r2SCAN run on Mn₃BiN (space group No. 115) finished: net spin moment = 0.00 μ_B/atom
r2SCAN+U run on LiFeF₅ (space group No. 15) finished: net spin moment = 0.00 μ_B/atom
r2SCAN run on Hf2ZrO6 (space group P-3m1) finished: net spin moment = 0.00 μ_B/atom
HSE06 run on Y₃O₄Br (space group No. 63) finished: net spin moment = 0.00 μ_B/atom
r2SCAN+rVV10 run on Mg2PoTe (space group I-42d) finished: net spin moment = 0.00 μ_B/atom
HSEsol run on KAlS2 (space group Cmc21) finished: net spin moment = 0.00 μ_B/atom
HSEsol run on RbTlCl₂ (space group No. 123) finished: net spin moment = 0.00 μ_B/atom
PBE run on AgHgF₇ (space group No. 15) finished: net spin moment = 0.00 μ_B/atom
PBE run on GaTeBr (space group No. 14) finished: net spin moment = 0.00 μ_B/atom
r2SCAN+D4 run on NH₄PI₄ (space group No. 2) finished: net spin moment = 0.00 μ_B/atom
r2SCAN+rVV10 run on CsCr₂OS₂ (space group No. 51) finished: net spin moment = 0.00 μ_B/atom
r2SCAN+U run on Ni₃O₂(BO₃) (space group No. 10) (remark: the magnetic order is undecided) finished: net spin moment = 0.56 μ_B/atom
PBE run on Ni7Zn2Te (space group P4/nmm) finished: net spin moment = 0.16 μ_B/atom
r2SCAN run on KFeS₂ (space group No. 5) finished: net spin moment = 0.00 μ_B/atom
r2SCAN run on LuW₂B₆ (space group No. 191) finished: net spin moment = 0.00 μ_B/atom
r2SCAN+rVV10 run on Na2GeCl6 (space group Fm-3m) finished: net spin moment = 0.00 μ_B/atom
r2SCAN run on ThCr2Si2-type BaRu₂As₂ finished: net spin moment = 0.00 μ_B/atom
r2SCAN+rVV10 run on Cs₂SrPb (space group No. 225) finished: net spin moment = 0.00 μ_B/atom
r2SCAN+rVV10 run on LiCdGa₃Sb₄ (space group No. 23) finished: net spin moment = 0.00 μ_B/atom
r2SCAN run on Ta₄Ir₃Pd (space group No. 123) finished: net spin moment = 0.00 μ_B/atom
r2SCAN run on Sr₃CuFe₂O₈ (space group No. 47) finished: net spin moment = 0.00 μ_B/atom
r2SCAN run on CsCH₃ (space group No. 186) finished: net spin moment = 0.00 μ_B/atom
r2SCAN run on V2NiB2H (space group P4/mbm) finished: net spin moment = 0.00 μ_B/atom
HSEsol run on RbInSe₂ (space group No. 140) finished: net spin moment = 0.00 μ_B/atom